Within GGA-PBE, BaFeO$_4$ (space group I4$_1$/amd, No. 141) is found to have a net magnetic moment of 0.0 μB per atom.
BaPd$_3$Ga$_2$ (space group Imma, No. 74) was studied in r²SCAN, where its volume equals 19 Å³ per atom.
CsKNiAs$_2$ (space group Cmcm, No. 63) was studied in r²SCAN, where its net magnetic moment equals 0.0 μB per atom.
K$_6$F$_7$ (space group P-1, No. 2) was studied in r2SCAN+rVV10, where its formation energy equals -2.7 eV per atom.
K$_3$CrO$_8$ (space group I-42m, No. 121) was studied in GGA-PBE, where its largest atomic moment equals 0.95 μB, its magnetisation equals 0.00 T and its lead of parallel spins over the best other order equals 0.0 meV per magnetic atom.
MnTcO$_3$ (space group R-3, No. 148) was studied in HSE, where its net magnetic moment equals 0.4 μB per atom.
Within r²SCAN, ZrIrBe (space group P-62m) is found to have a bulk modulus of 197 GPa.
Experiment gives Al(OH)3 (phase not stated) a formation enthalpy of -1277 kJ/mol (298 K). Within r2SCAN+rVV10, Al(OH)3 (space group P1) is found to have a formation energy of -1.9 eV per atom.
NiMn$_2$VO$_6$ (space group P1, No. 1) was studied in r2SCAN+U+rVV10 (remark: the magnetic order is undecided), where its largest atomic moment equals 4.00 μB, its magnetisation equals 0.59 T and its lead of parallel spins over the best other order equals -10 meV per magnetic atom.
Within r2SCAN, by a search for non-collinear orders, Fe$_3$NiSb$_4$ (space group P6$_3$/mmc, No. 194) is found to have a net moment with spins free to turn of 0.00 μB per formula unit.
CsBa$_2$SnS$_4$Cl (space group I4/mcm, No. 140) was studied in r2SCAN+rVV10, where its formation energy equals -1.9 eV per atom.
Within GGA-PBE, Na3TaS4 (space group R3c) is found to have a density of 3.28 g/cm³, an energy above competing phases of 25 meV/atom and a cohesive energy of 4.09 eV/atom.